Simulation summary

compound; space group; case; functional; remark; result
Ru; P63/mmc; jump of one solute Zn atom into a neighboring Ru vacancy, 2.7 Å jump with fractional vector 1, 1, 0; PBEsol + a wind-force scattering model; "the same calculation in r2SCAN missed its lab check; its sign is often wrong in transition metals"; electron-wind coefficient K, the wind's effective charge times the resistivity (negative if pushed along the electron flow) (current along the jump) 36 μΩ cm
gaseous Et2O; -; name: diethyl ether; binary-encounter-Bethe (BEB) theory on Hartree-Fock orbitals with an ωB97M-V threshold; not checked against measurements; electron energy at the peak of the ionization cross section 80 eV
L12 YPd3; Pm-3m; r2SCAN lattice parameters and atomic positions; r2SCAN + Boltzmann transport with a constant mean free path; this method missed its lab check; "apparent carrier density from the size of the mean Hall coefficient at 295 K 4.59 ×10²² cm⁻³; Hall mobility at 295 K per nm of mean free path 0.818 cm²/(V s)"
otherwise adsorbate-free GaN(11-20) surface; -; "reaction NH3(g) + CH3* → NH2* + CH4(g) (exchange with a surface group; the molecule's H atom bonds to the surface group's C atom, and the rest of the molecule stays on the surface) at a surface Ga atom, H on an adjacent N, 1.14 nm² surface cell"; r2SCAN+rVV10; the saddle covers only part of the step; "Bader charge of the reacting Ga atom at the transition state 1.65 e; Bader charge of the reacting C atom at the transition state -0.47 e; Bader charge of the reacting N atom at the transition state -1.21 e; Bader charge of the reacting H atom at the transition state 0.35 e"
product-side complex on the gas-phase ligand-exchange pathway from WO2Cl2 + Al(CH3)3 to WO2(CH3)Cl + Al(CH3)2Cl; -; singlet state; r2SCAN-D4//ωB97X-D3(BJ); not checked against measurements; enthalpy at 298 K relative to the separated reactants -159.5 kJ/mol
rutile (titanium dioxide); -; F at an interstitial site; DD-RSH-CAM; the guest may have taken a host atom's site; distance from the F atom to its nearest neighbour, Ti (charge +1) 2.09 Å
oxygen vacancy near the Al2O3/GaN(0001) interface; -; 1.7 Å from the N-face GaN (000-1) interface (interface 2) into the amorphous Al2O3, bonded to 3 Al; HSE06 hybrid DFT; "one site in one model; a metastable level; a lower structure may be missing; this method missed its lab check"; "transition level above valence band of GaN (+2/+1) 2.66 eV; transition level below conduction band of GaN (+2/+1) 0.55 eV; transition level above valence band of amorphous Al2O3 (+2/+1) 3.92 eV; transition level below conduction band of amorphous Al2O3 (+2/+1) 1.52 eV"
bare TiSi2 (001) substrate (C54 phase); -; "N atom (in N2; bonded to N, and to Ti of the surface) of reacted N2O (split into N2 (on Ti) and O (on Si and Ti)), adsorbed at an areal density of 0.64/nm²"; r2SCAN on r2SCAN+rVV10 geometries; "the thin slab distorts; the surface is metastable, as it has a lower form; other products may be lower"; "Bader charge of N (ground state) -0.47 e; Bader charge of N (with the core hole, counting its charge) -0.87 e; adsorbate's gain of Bader electrons with the core hole (which overstates the charge transfer) 1.02"
reaction Al(CH3)3* → Al(CH3)2* + CH3* on Al/Ni-terminated NiAl(110) precovered with 3.7 (Cp) per nm²; -; in-plane cell area 1.64 nm²; harmonic transition-state theory on rev-vdW-DF2; "this method missed its lab check on clean surfaces' barriers; the barrier may be too high, as the path starts above the reactants' lowest state; the saddle has no imaginary mode on a rigid slab; the saddle is mainly another motion than the bond's breaking; may be too fast, as any rise to the separated fragments isn't counted"; log10 of the reaction probability per collision from the gas (300 °C, if the layer doesn't block it) -12.7
carbon (C); Fd-3m; non-dissociated 60° dislocation, Burgers vector 1/2⟨110⟩, line along ⟨110⟩, glide plane (111), core structure: glide set, with a 5/7 ring and its core atoms paired along the line, dipole array with cores 12 Å apart; r2SCAN meta-GGA; not checked against measurements; "smallest bond angle (at the core) 93 degrees; largest bond angle (at the core) 139 degrees; lowest change in an atom's Voronoi volume from the bulk (at the core) -11.4 %; highest change in an atom's Voronoi volume from the bulk (at the core) 23.7 %"
molybdenum (Mo); Im-3m; freestanding 2.28-nm-thick (111)-oriented thin film, thickness 25 ML, temperature 300 K, current direction [1-21]; r2SCAN meta-GGA; not checked against measurements; "ballistic conductance per width 13.9 G₀/nm; ballistic conductance per cross-sectional area 0.475 ×10¹⁵ S/m²; ratio to the bulk's ballistic conductance per area 0.398; ratio to the bulk's conductivity (at the same constant relaxation time) 0.162"
low-density amorphous structure of InGaZnO4 at 5.24 grams per cubic centimetre; -; "In atom (neighbours O at 2.00, 2.04, 2.13 and 2.15 Å; nearest metal Ga at 3.07 Å; 5.13 Å from the defect) at an O vacancy (charge +1; the missing O was bonded to 1 In and 2 Zn; nearest metals Zn at 2.1 Å, Zn at 2.2 Å, In at 2.2 Å, Zn at 3.5 Å and In at 5.0 Å)"; HSE06 on r2SCAN geometries; "not checked against measurements; a learned potential made the glass; this method's Ga and In couplings were 30 to 70% too small in two measured radicals; the isotropic part lacks core polarization; this form is never the stable one in HSE06"; "isotropic ¹¹⁵In hyperfine coupling 111 MHz; principal ¹¹⁵In hyperfine value (smallest in size) 110 MHz; principal ¹¹⁵In hyperfine value (middle in size) 111 MHz; principal ¹¹⁵In hyperfine value (largest in size) 112 MHz"
cleavage of the Zr-N bond by aqueous F⁻ in the Zr(OH)3-NHZr(OH)3 cluster model of an oxidized Zr nitride surface; -; with 3 extra explicit water molecules and 1 M etchant, route where the new group first attaches to the metal; ωB97M-V/SMD//B3LYP-D4; "this method missed its lab check; the metal has fewer neighbors than in many solids, so may react far more easily than its film; the metal may hold too few waters; ωB97M-V's barriers on metals are below measured ones; forms with a further bridge, which can be much lower, were left out"; "gas-phase electronic part of the Gibbs energy barrier at 25 °C 60.5 kJ/mol; continuum solvation part of the Gibbs energy barrier at 25 °C -8.4 kJ/mol; zero-point part of the Gibbs energy barrier at 25 °C 2.9 kJ/mol; thermal enthalpy part of the Gibbs energy barrier at 25 °C -3.6 kJ/mol; entropic (-TΔS) part of the Gibbs energy barrier at 25 °C 6.9 kJ/mol"
pristine TiN(100); -; "reaction Ru(dmbd)(CO)3 → Ru(dmbd)(CO)2* + CO* (Ru(dmbd)(CO)3 = tricarbonyl(2,3-dimethylbutadiene)ruthenium) at a full inhibitor layer of butanethiol (bound by BuSH → C4H9S* + ½ H2; 5.6 per nm²), 10 Pa gas pressure, 1.78 nm² cell"; transition-state theory on r2SCAN+rVV10; "not checked against measurements; from a constrained structure, not a true saddle; its electronic state is in doubt; the inhibitors move aside, over an unknown barrier; the reference layer relaxed to a lower form; with estimated vibrations"; "log10 of the prefactor of the reaction from the adsorbed state in s⁻¹ (250 °C) 11.8; log10 of the rate constant of the reaction from the adsorbed state in s⁻¹ (250 °C) -46.2"
the reaction Ru(CH3)Cl(CO)3* → RuCl(CO)3* + CH3* on Al-terminated RuAl(100); -; -; optB88-vdW//rev-vdW-DF2; "the same calculation in rev-vdW-DF2 missed its lab check; no saddle, as the path falls straight to the products"; energy of the proposed path's top above the adsorbed reactant 0.29 eV
appearance of Cl⁺ from gaseous ZrCl4(CO) under electron impact (co-products: ZrCl3(CO) + 2 e⁻); -; -; ωB97M-V//ωB97X-D3(BJ); not checked against measurements; thermochemical threshold energy at 0 K 17.51 eV
an isolated pair of neutral As and Se atoms; -; lowest electronic state found, spin-unrestricted; scalar-relativistic r2SCAN; -; "net number of unpaired spins (0.25 Å apart) 1; net number of unpaired spins (0.3 Å apart) 1; net number of unpaired spins (0.35 Å apart) 1; net number of unpaired spins (0.4 Å apart) 1; net number of unpaired spins (0.45 Å apart) 1; net number of unpaired spins (0.5 Å apart) 1"
non-crystalline In-Ga oxide of metal composition In:Ga = 3:1; -; "H atom (neighbours Ga at 1.59 Å (which has 3 O); nearest O at 2.67 and 2.70 Å) at an O vacancy holding one H (charge +1; as H on metal; the missing O was bonded to 3 In and 1 Ga; nearest metals Ga at 1.8 Å, In at 2.3 Å, In at 2.4 Å, In at 2.8 Å and In at 3.7 Å)"; r2SCAN meta-GGA; "such values missed their lab check, which had only other elements; a learned potential made the glass"; "quadrupole coupling C_Q of ²H 0.073 MHz; field-gradient asymmetry η 0.04"
gas-phase reaction BBr2 → BBr + Br; -; -; a collision-limit estimate on r2SCAN-D4//PBE0-D3(BJ); not checked against measurements; "log10 of an upper bound on the high-pressure rate constant in s⁻¹ (200 °C) -19.1; log10 of an upper bound on the high-pressure rate constant in s⁻¹ (300 °C) -13.1; log10 of an upper bound on the high-pressure rate constant in s⁻¹ (400 °C) -8.9"
Cu(111) (clean surface); -; "C atom (in C2H6N; bonded to 3 H and N; one of 2 alike) of the adsorbed product of the step SiMe3(NMe2) → SiMe3* + NMe2*, adsorbed at an areal density of 1.14/nm²"; r2SCAN ΔSCF on r2SCAN+rVV10 geometries; "its lab check passed, but had no case like this; the product may have lower forms"; core-level C 1s binding energy (from the Fermi level, calibrated to one measured line) 284.94 eV
gas-phase dissociative ionization e⁻ + MoCpCl2 → MoCl2⁺ + Cp + 2 e⁻; -; -; PBE0-D3(BJ)//ωB97X-D3(BJ); not checked against measurements; thermochemical threshold energy at 0 K 12.38 eV
bixbyite indium oxide; -; O self-interstitial, charge -1, spin 1/2, about C1 symmetry, nucleus: In with 6 O at 2.14 to 2.23 Å, 3.64 Å from the atom with the most spin; HSE06 hybrid DFT; this charge is never the stable one; "quadrupole coupling eQVzz/h of ¹¹⁵In 149 MHz; field-gradient asymmetry η 0.65; net spin on the atom (in its Voronoi cell) -0.001 electrons; net s spin on the atom (in its PAW sphere) -0.002 electrons; net p spin on the atom (in its PAW sphere) -0.001 electrons; net d spin on the atom (in its PAW sphere) 0.001 electrons"
wz-AlN:Mg,Ti with 16.7% Mg and 16.7% Ti as percentages of all cation sites; -; (0001) film, -2% epitaxial strain, one Al32Mg8Ti8N48 SQS supercell, single-domain state; r2SCAN meta-GGA; the same calculation in r2SCAN+rVV10 missed its lab check; piezoelectric constant d33,f of a clamped film (along its normal) 4.00 pm/V
GaEt3 adsorbed on hydroxylated bixbyite Y2O3(111), with 3.1 bridging OH per nm²; -; coverage 0.52 per nm², intact; RPBE-D3//r2SCAN+rVV10; not checked against measurements; adsorption energy (negative if bound) -1.72 eV
glassy Ga2O3; -; "O atom (bonded to 3 Ga; 4.00 Å from the defect) at an O vacancy holding one H (charge -1; as H on metal; the missing O was bonded to 3 Ga; nearest metals Ga at 1.6 Å, Ga at 1.9 Å, Ga at 2.4 Å, Ga at 3.2 Å and Ga at 3.5 Å)"; LAK on r2SCAN geometries; "such values missed their lab check; a learned potential made the glass; metals trap two of the electrons, and in HSE06 such forms are almost never as stable as charge +1"; quadrupole coupling C_Q of ¹⁷O 4.59 MHz
an isolated pair of neutral Ar and Ru atoms; -; lowest electronic state found, spin-unrestricted; scalar-relativistic r2SCAN; spin-contaminated, so the true ground state's may differ; net number of unpaired spins (0.35 Å apart) 2
gas-phase dissociation Se(NEtMe)(OH) → Se(NEtMe) + OH; -; -; r2SCAN-D4//ωB97X-D3(BJ); not checked against measurements; bond dissociation energy at 0 K 2.46 eV
rhombohedral barium titanate; R3m; Fe atom occupying a Ba lattice site; HSE06 hybrid DFT; -; "distance from the Fe atom to its nearest neighbour, O (charge -2) 2.04 Å; displacement of the Fe atom from the lattice site (charge -2) 1.16 Å"
homogeneous gas reaction SiCl(CH3)3 + SiH3 → Si(CH3)3 + SiH3Cl (abstraction route); -; -; ωB97X-D3(BJ); -; "Si-Cl distance (new bond in the second product) 2.05 Å; Si-Cl Mayer bond order (new bond in the second product) 1.13; Hirshfeld charge on the Si in the second product 0.34 e"
e + Ru(O)H → H + RuO+ + 2e (dissociative ionization, gas phase); -; -; CCSD(T)//ωB97X-D3(BJ); "not checked against measurements; some of this molecule's thresholds have a large triples correction; a ground state's spin is unsure; spin-contaminated"; thermochemical threshold energy at 0 K 11.30 eV
gaseous InMe(OPh); -; name: methyl(phenoxo)indium; ωB97M-V//ωB97X-D3(BJ); not checked against measurements; adiabatic electron affinity 2.23 eV
h-BN; P63/mmc; C on N's site, at the measured lattice, charge 0, spin 1/2, about D3h symmetry, nucleus: B with 2 N at 1.44 Å and 1 C at 1.51 Å, 1.51 Å from the atom with the most spin, mean of 3 alike; r2SCAN on HSE06 geometries; -; "quadrupole coupling eQVzz/h of ¹¹B 4.20 MHz; net spin on the atom (in its Voronoi cell) 0.032 electrons"